Calculated properties

According to PET-OMat-S (machine-learned potential), Mn2CuGaN in P4/mmm (remark: not the ground state) has a bulk modulus of 147 GPa.
At the SevenNet-l3i5 (machine-learned potential) level, orthorhombic AlNbO₄ in Cmcm (with the lattice vectors of AlVO₄) shows a bulk modulus of 109 GPa.
According to DFT-PBEsol, rhombohedral LaCoH₆ in R-3m has a bulk modulus of 77 GPa.
At the DFT-PBEsol level, trigonal LaOsSbO₆ in P312 shows a bulk modulus of 138 GPa.
According to PET-OMat-S (machine-learned potential), NiCuIn2 in P-6m2 has a bulk modulus of 79 GPa.
According to Tersoff (force field), 4H-Ge in P63/mmc has a bulk modulus of 76 GPa. Experiment gives Ge (diamond, Fd-3m) a bulk modulus of 75 GPa (single crystal, adiabatic).
At the DFT-PBEsol level, trigonal RuCu₂Al₃ in P-3m1 shows a bulk modulus of 159 GPa.
According to PET-OMat-S (machine-learned potential), tetragonal Ru₅Au in P4/mmm has a bulk modulus of 242 GPa.
According to MACE-MPA-0+D3(BJ) (machine-learned potential), trigonal TeAsCl in P3m1 has a bulk modulus of 24 GPa.
According to PET-OMat-S (machine-learned potential), Ta2Ge in I4/mmm has a bulk modulus of 183 GPa.
According to BEEF-vdW, Al6NP4As in P3m1 has a bulk modulus of 86 GPa.
At the MACE-MPA-0 (machine-learned potential) level, hexagonal Nb₂Cu₃Ti in P6₃/mmc shows a bulk modulus of 142 GPa.
At the PET-OMat-S (machine-learned potential) level, tetragonal Sc₂MnPt₉ in I4/mmm (ordered, space group I4/mmm, 67% unlike pairs) (remark: not the ground state) shows a bulk modulus of 163 GPa.
According to DFT-r2SCAN, monoclinic Cu₂HgSiSTe₃ in Cm has a bulk modulus of 54 GPa.
According to PET-MAD-S 1.6 (machine-learned potential), Rb2NaAuH6 in I4/mmm has a bulk modulus of 15 GPa.
According to BEEF-vdW, TiO2 in Fd-3m has a bulk modulus of 88 GPa. Experimentally, TiO2 (rutile, P42/mnm) has a bulk modulus of 216 GPa.